| Compound | System | Functional | Remark | Result |
|---|---|---|---|---|
| AlMe2Cl adsorbed on bare cubic TaN(100), distorted | coverage 0.65 per nm², intact | vdW-DF2 | the same calculation in r2SCAN+rVV10 missed its lab check; the thin slab distorts; the surface is metastable, as it has a lower form | adsorption energy (against half a free [AlMe2Cl]2 molecule) -1.47 eV |
| AlCl3 on clean monoclinic ZrO2(-111) | associative (non-dissociative) adsorption at 0.75 nm⁻² | r2SCAN+rVV10 | not checked against measurements; at best metastable, as a reacted form is lower in r2SCAN+rVV10 | adsorption energy (against half a free Al2Cl6 molecule) -2.79 eV |
| S/Mo(110) | S at 1.8 at./nm², strongest binding site | RPBE on rescaled rev-vdW-DF2 geometries | the same calculation in rev-vdW-DF2 missed its lab check on pure metals | adsorption energy (S taken from gaseous H2S minus H2, negative if exothermic) -2.60 eV |
| AlMe3 adsorbed on Si(100)-(2×1), with one OH and one H on each dimer, and every OH on the same side of the row | coverage 0.85 per nm², intact | rev-vdW-DF2//r2SCAN+rVV10 | not checked against measurements; at best metastable, as a reacted form is lower in r2SCAN+rVV10 | adsorption energy (against half a free Al2Me6 molecule) -0.71 eV |
| one Ne atom on free-standing monolayer h-BN with a six-atom hole (one ring) whose 6 rim atoms each carry one H | - | HSE06-D3(BJ) on r2SCAN+rVV10 geometries | r2SCAN+rVV10 missed its lab check on the few such cases measured | adsorption energy (in its physisorption well, negative if bound) -0.025 eV |
| AlCl3 adsorbed on amorphous Si3N4 with 4.3 F and 4.3 NH per nm² | associative (non-dissociative) adsorption at 0.86 nm⁻² | rev-vdW-DF2//r2SCAN+rVV10 | not checked against measurements; one small patch, and a learned potential made the glass; the surface is metastable, as it has a lower form | adsorption energy (against half a free Al2Cl6 molecule) -0.92 eV |
| adsorbed F atom on CoSi2(111) with Si termination | F at 2.0 at./nm², strongest binding site | rev-vdW-DF2 | this method missed its lab check on pure metals; the thin clean slab is slightly more stable with its upper planes slid | adsorption energy (F taken from gaseous HF minus ½ H2, negative if exothermic) -1.16 eV |
| clean (111)B surface of GaAs with 2×2 reconstruction | reaction InCH3(g) → InCH3* (adsorption of a growth species), surface cell area 1.66 nm² | ωB97M-V//r2SCAN+rVV10 | not checked against measurements; a bond of the slab itself opens | adsorption energy (negative if bound) -1.72 eV |
| AlCl3 adsorbed on a bare TaC(100) slab | associative (non-dissociative) adsorption at 0.78 nm⁻² | rev-vdW-DF2 | the same calculation in r2SCAN+rVV10 missed its lab check | adsorption energy (against half a free Al2Cl6 molecule) -2.02 eV |
| atomic C on the W(110) surface | 1.8 C atoms/nm², most stable site | BEEF-vdW on rescaled rev-vdW-DF2 geometries | the same calculation in rev-vdW-DF2 missed its lab check on pure metals | adsorption energy (C taken from gaseous CH4 minus 2 H2, negative if exothermic) 0.89 eV |
| adsorbed C atom on RuAl(100) with Al termination | C at 1.4 at./nm², strongest binding site | rev-vdW-DF2 | this method missed its lab check on pure metals | adsorption energy (C taken from gaseous CH4 minus 2 H2, negative if exothermic) 2.44 eV |
| AlMe3 adsorbed on α-quartz SiO2(0001) with 9.7 geminal silanols per nm² | associative (non-dissociative) adsorption at 0.70 nm⁻² | rev-vdW-DF2//r2SCAN+rVV10 | the same calculation in r2SCAN+rVV10 missed its lab check | adsorption energy (against half a free Al2Me6 molecule) -0.39 eV |
| AlCl3 on clean Cu(111) | associative (non-dissociative) adsorption at 1.14 nm⁻² | vdW-DF2 | the same calculation in r2SCAN+rVV10 missed its lab check | adsorption energy (against half a free Al2Cl6 molecule) -0.22 eV |
| AlCl3 adsorbed on monolayer WSe2 (freestanding) | associative (non-dissociative) adsorption at 0.66 nm⁻² | ωB97M-V//r2SCAN+rVV10 | not checked against measurements | adsorption energy (against half a free Al2Cl6 molecule) -0.13 eV |
| AlMe2Cl adsorbed on Si0.5Ge0.5(100)-(2×1), with one H on each dimer atom | coverage 0.82 per nm², intact | ωB97M-V//r2SCAN+rVV10 | not checked against measurements; one random arrangement of the alloy | adsorption energy (against half a free [AlMe2Cl]2 molecule) -0.02 eV |
| atomic H on the stepped Ru(10-15) surface | H at 1.0 at./nm², strongest binding site | RPBE on rescaled rev-vdW-DF2 geometries | the same calculation in rev-vdW-DF2 missed its lab check on pure metals | adsorption energy (H taken from gaseous ½ H2, negative if exothermic) -0.53 eV |
| H-terminated InN(0001) | reaction GaCH3(g) → GaCH3* (adsorption of a growth species), 0.75 ML H coverage, 1.30 nm² surface cell | HSE06-D3(BJ)//r2SCAN+rVV10 | not checked against measurements | adsorption energy (negative if bound) -2.57 eV |
| one H2 molecule on free-standing monolayer h-BN with a triangular nine-atom hole (six B and three N) whose 9 rim atoms each carry one H | - | RPBE-D3(0) on r2SCAN+rVV10 geometries | r2SCAN+rVV10 missed its lab check on the few such cases measured | adsorption energy (in its physisorption well, negative if bound) -0.111 eV |
| AlMe2Cl adsorbed on AlN(10-10), with one NH2 on each top Al and one H on each top N | associative (non-dissociative) adsorption at 1.08 nm⁻² | r2SCAN+rVV10 | not checked against measurements | adsorption energy (against half a free [AlMe2Cl]2 molecule) -1.11 eV |
| atomic O on the ferromagnetic Co(0001) surface | O at 2.1 at./nm², strongest binding site | RPBE on rescaled rev-vdW-DF2 geometries | the same calculation in rev-vdW-DF2 missed its lab check on pure metals | adsorption energy (O taken from gaseous H2O minus H2, negative if exothermic) 0.00 eV |
| atomic O on the Si-terminated tetragonal MoSi2(112) surface | O at 1.2 at./nm², strongest binding site | rev-vdW-DF2 | this method missed its lab check on pure metals | adsorption energy (O taken from gaseous H2O minus H2, negative if exothermic) -0.93 eV |
| AlMe3 adsorbed on hydroxylated α-Al2O3(0001), with 5.1 terminal OH and 5.1 bridging OH per nm² | coverage 0.73 per nm², intact | ωB97M-V//r2SCAN+rVV10 | not checked against measurements | adsorption energy (against half a free Al2Me6 molecule) -0.93 eV |
| AlCl3 adsorbed on a bare InP(110) slab | associative (non-dissociative) adsorption at 0.68 nm⁻² | ωB97M-V//r2SCAN+rVV10 | the same calculation in r2SCAN+rVV10 missed its lab check | adsorption energy (against half a free Al2Cl6 molecule) -1.74 eV |
| atomic H on the Al/Rh-terminated RhAl(110) surface | 1.3 H atoms/nm², most stable site | BEEF-vdW on rescaled rev-vdW-DF2 geometries | the same calculation in rev-vdW-DF2 missed its lab check on pure metals | adsorption energy (H taken from gaseous ½ H2, negative if exothermic) -0.25 eV |